Compound, Space group, Method, Bulk modulus [GPa]
ordered Ta0.5Nb0.5TiC, P3m1, MACE-MPA-0 (machine-learned potential), 196
InLiTe2, P-3m1, GAM, 24
Al3NiPtRu, P4mm, PBEsol, 197
V2LaSi2C, P4/mmm, HSE06, 163